Calculated properties

With BEEF-vdW on rev-vdW-DF2 geometries, we obtain for an ordered monolayer of the aminosilane C16H37NSi (O-H* + R-SiMe2(NMe2) → O-SiMe2R* + HNMe2, R = dodecyl) on α-SiO₂(0001) (quartz) bearing 9.7 geminal Si-OH groups per nm² (surface density 3.25 molecules per nm², 2 in each cell) (remark: not checked against measurements) a reaction energy per molecule (from the uncoated surface and the gas, negative if favourable) of -0.65 eV.
With HISS, we obtain for interstitial O in amorphous InGaZnO4 (cooled at 3 K/ps) (at a site where it rests at charge 0 as a peroxide ion, with O bonded to Ga at 1.98 Å, In at 2.13 Å, and O bonded to Zn at 2.01 Å, In at 2.23 Å) (remark: a learned potential made the glass; not checked against measurements, and a related check on crystals missed; a single hole may be bound too weakly; one site in one model) an effective correlation energy U of -0.28 eV.
With one-shot HSE06 on r²SCAN+rVV10 orbitals and geometries, we obtain for a T-phase (P42/nmc) HfO₂ (001) film with 6 layers of metal ions and vacuum on both sides (indexed using lattice parameters 3.6, 3.6 and 5.2 Å, applied biaxial strain of +1.5%, nothing adsorbed) (remark: this method missed its lab check; it may have no barrier to the lower form; only metastable; the k-mesh can miss a band edge) an ionisation energy (from the bulk band edge, mean of both faces) of 8.75 eV.